{"formula": "PtSn2VSe8", "sg": "No. 156", "case": "+1.6% uniaxial strain along [0001], other dimensions held", "xc": "rVV10", "density of states within about 0.4 eV of the Fermi level [states/eV per atom]": 0.379, "spin polarisation near the Fermi level [%]": 57.39, "largest spin moment on one atom [μB]": 1.523}
{"formula": "IrCu5", "sg": "R32", "case": "-2.25% biaxial strain in the (10-10) plane", "xc": "HSE12s", "density of states within about 0.2 eV of the Fermi level [states/eV per atom]": 0.269, "energy relative to the unstrained cell [meV/atom]": 8.395, "mean in-plane stress, positive in tension [GPa]": -4.577}
{"formula": "HfTiGe", "sg": "P-62m", "case": "+1% uniaxial strain along [11-20]", "xc": "PBEsol", "density of states within about 0.2 eV of the Fermi level [states/eV per atom]": 0.496, "energy relative to the unstrained cell [meV/atom]": 1.015, "uniaxial stress, positive in tension [GPa]": 2.031}
{"formula": "BiYO4", "sg": "No. 141", "xc": "LDA+U", "remark": "without LO-TO splitting", "top optical phonon [cm⁻¹]": 681}